Simulation summary

| Compound | Symmetry | Functional | E(lowest non-altermagnetic order) − E(lowest altermagnetic order) [meV per magnetic atom] |
|---|---|---|---|
| monoclinic NiFeHTeO₆ | Pc | r2SCAN+U | -6.7 |